Computed values

We ran harmonic transition-state theory on rev-vdW-DF2 on the reaction Ni(dmap)* + H* → Ni* + Hdmap* on Si-terminated NiSi2(111) (Hdmap: 1-dimethylamino-2-propanol, dmap: 1-dimethylamino-2-propoxide) (remark: this method missed its lab check on barriers; the saddle is only one stage's, and another may be higher; DFT didn't follow the whole path) and found that its log10 of the forward reaction rate per site in s⁻¹ at unit coverages and 200 °C is -7.1, its log10 of the forward reaction rate per site in s⁻¹ at unit coverages and 300 °C is -3.2, its log10 of the forward reaction rate per site in s⁻¹ at unit coverages and 400 °C is -0.5 and its log10(k_rev/s⁻¹) at 300 °C, per site at unit coverages is 7.6. We ran harmonic transition-state theory on rev-vdW-DF2 on the reaction cyclo[CH(SiCl)CHCHCHCH]* → (Cp)* + SiCl* on Si-terminated C54-TiSi2(111) (remark: this method missed its lab check on barriers) and found that its log10 of the forward rate constant in s⁻¹ at 200 °C is 4.6, its log10 of the forward rate constant in s⁻¹ at 300 °C is 6.0 and its log10 of the forward rate constant in s⁻¹ at 400 °C is 7.0.